crystal & symmetry & method & remark & formation energy per atom [eV/atom] \\
\hline
In3GaAsSb3 & Pm & r2SCAN & - & -0.2 \\
Sn4ZrS5Se5 & #156 & rVV10 & - & -0.6 \\
MgCeCo2P2 & #164 & PBEsol & - & -0.8 \\
HfTaAg & P4/nmm & LAK & - & 0.0 \\
V5Fe3 & Cmmm & PBEsol & - & -0.2 \\
Al2NiSi & #194 & r2SCAN & - & -0.1 \\
Ge3S2Te & #164 & PET-MAD-S 1.6 (machine-learned potential) & - & -0.1 \\
Ge2Si5C & Amm2 & PBEsol & - & 0.3 \\
Ba2ZnGe & #160 & PET-OMat-S (machine-learned potential) & - & -0.4 \\
Ti2Rh2AsP & P-4m2 & PET-OMAD-S (machine-learned potential) & - & -0.9 \\
VNb2 & Cmmm & RPA@r2SCAN & - & 0.0 \\
HfTi2Os3Al6 & Imm2 & MS2 & doubtful: it includes the strain energy of another functional's geometry & -0.5 \\
Sr3CaS2O2 & #123 & rSCAN & - & -2.5 \\
YInSi2O7 & #5 & PBEsol & - & -2.8 \\
AuPdSn & #216 & N12 & - & -0.1 \\
AuAg2Zn & #139 & PBEsol & - & -0.1 \\